First-principles data

Mg3BN3 [P4/mmm] | DFT-PBEsol | bulk modulus B0 121 GPa
Sr3ZnO4 [Cmmm] | rigid-ion Morse (force field) (remark: doubtful: it relaxed to a cell whose proportions differ from the given one's by over 8%) | bulk modulus B0 73 GPa
PbGeSn2S3Se [Pm, No. 6] | DFT-PBEsol | bulk modulus B0 47 GPa
Ti4Ru3Cu [Pmmm, No. 47] | PET-OMat-S (machine-learned potential) | bulk modulus B0 181 GPa
SrGa2Si2 [P-3m1, No. 164] | PET-OMat-S (machine-learned potential) (remark: doubtful: the cell is unstable against strain in DFT) | bulk modulus B0 49 GPa
MgCuNi2C [P4/mmm, No. 123] | PET-OMat-S (machine-learned potential) | bulk modulus B0 161 GPa
BaMgZnSe3 [Cmcm, No. 63] | DFT-PBEsol | bulk modulus B0 43 GPa
Ag2SnSSe2 [Cmc21, No. 36] | PET-MAD-S 1.6 (machine-learned potential) | bulk modulus B0 40 GPa
KCa2InCl6 [R3] | DFT-PBEsol | bulk modulus B0 25 GPa
ordered Mg0.25Hg0.125Zn0.625S [P3m1, No. 156] | DFT-PBEsol | bulk modulus B0 69 GPa
Ag2CdPbO4 [I-42m] | SevenNet-0 (machine-learned potential) (remark: doubtful: the cell is unstable against strain in DFT) | bulk modulus B0 71 GPa
Pb2SiO4 [I4/mmm] | WC (remark: doubtful: the cell is unstable against strain in DFT) | bulk modulus B0 101 GPa
LaPt4Zn [Cmmm, No. 65] | DFT-PBEsol | bulk modulus B0 176 GPa
CrAu3 [Pm-3m] | AM05 | bulk modulus B0 154 GPa
Mn5S2Te3 [R3m] | PET-OMat-S (machine-learned potential) (remark: not the ground state) | bulk modulus B0 28 GPa
LaAgSn [F-43m] | DFT (r2SCAN) | bulk modulus B0 66 GPa